DFT results

A neutral V_S center (site 1 of 3) in Ta2PdS6 in C2/m (27-atom cell) was studied in rev-vdW-DF2, where its near-Fermi-level density of states (DOS, window half-width ≈ 0.4 eV) equals 0.251 states/eV per atom.

ZnCdSe2O6 in P21/c was studied in DFT (PBEsol), where its ρ equals 5.809 g/cm³, its average distance from each atom to its closest neighbor equals 1.824 Å, its lattice constant a equals 5.152 Å, its unit-cell parameter b equals 6.093 Å, its c-axis lattice parameter equals 9.369 Å and its conventional unit cell angle β equals 122.9 deg.

Al5PAs3Sb in Cm was studied in DFT (PBEsol), where its formation energy equals -0.38 eV per atom.

Within DFT (PBE), Ga2GeSiO7(010) surface in Cm (8.1 Å film) is found to have an average distance from each atom to its closest neighbor of 1.748 Å, a z_max − z_min of the slab's atomic positions of 7.145 Å and a shortest nearest-neighbor distance of 1.604 Å.

Within PET-OMat-S (machine-learned potential), a neutral Bi_Pb center in PbBi2Te4 in R3m (28-atom cell, from the pure elements) (remark: doubtful: it includes the strain energy of another functional's geometry) is found to have a defect formation enthalpy ΔH_f of 0.30 eV.

An As_Sn center (next to 2 Ge and 2 Si) in Sn3Si3Ge10 in Imm2 (1 in 6) was studied in DFT (PBE), where its lattice constant a equals 8.326 Å, its unit-cell parameter b equals 8.312 Å, its c-axis lattice parameter equals 11.65 Å, its average bond length at the dopant site (4 nearest neighbors) equals 2.568 Å and its ΔV_atom/V_atom equals -0.782 %.

Within r2SCAN+rVV10, a sheet of 1T-CrTe2 in P-3m1 (2 layers) is found to have a near-Fermi-level density of states (DOS, window half-width ≈ 0.2 eV) of 0.480 states/eV per atom, a spin polarisation of the electronic states near the Fermi level of 33.12 % and a maximum site-projected spin moment of 3.012 Bohr magnetons.

An Ag_Au center in β-Ti3Au in Pm-3n (1 in 8) was studied in DFT (PBEsol), where its energy of substitution equals 1.48 eV.

Ti3Co3GeSi2 in P-62m was studied in PW91, where its near-Fermi-level density of states (DOS, window half-width ≈ 0.4 eV) equals 0.692 states/eV per atom.

CSi3(11-20) surface in P3m1 (6.7 Å film) was studied in r2SCAN meta-GGA, where its ionisation energy equals 4.85 eV.

Within DFT (PBE), CrFeTe2(10-10) surface in P-3m1 (10.4 Å film) (remark: doubtful: it includes the strain energy of another functional's geometry) is found to have an E_surf of 0.61 J/m2.

ilmenite-type NaBiO3(11-20) surface (5.6 Å film) was studied in r2SCAN meta-GGA, where its calculated lowest direct bandgap equals 1.448 eV.

Pb4Zr2HfTiO12 in Amm2 was studied in DFT (PBE), where its CBM effective mass equals 0.32 m₀.

ThAu2 in P6/mmm was studied in DFT-LDA, where its near-Fermi-level density of states (DOS, window half-width ≈ 0.4 eV) equals 0.687 states/eV per atom.

In the lab, bulk KCl (Fm-3m) shows a band gap of 8.7 eV. Within HSE06@PBE, CsCl-type KCl(110) surface (13.6 Å film) is found to have a calculated lowest direct bandgap of 5.463 eV.

A Sb_Se center (site 5 of 7) in Hf4SSe7 in P1 (1 in 14) was studied in DFT-LDA (remark: doubtful), where its total spin moment m_s of the cell equals 0.444 Bohr magnetons and its maximum site-projected spin moment equals 0.180 Bohr magnetons.